| Compound | System | Theory | Remark | Chlorine-carbon distance in the transition-state geometry, for the bond that breaks [Å] | Lower bound on ν‡, the imaginary frequency at the saddle point [cm-1] |
|---|---|---|---|---|---|
| pristine (001) facet of anatase TiO₂ | etch step CCl4(g) → CCl3 (near the surface, with no covalent bond to it) + Cl (on 1 Ti), with the surface's Ti-O and Ti-O parted, where the CCl3 is held as a cation (CCl4 breaking its C-Cl bond), cell area 1.28 nm² | r2SCAN+rVV10 | the saddle may be that of another motion; the surface is metastable, as it has a lower form | 3.37 | 48 |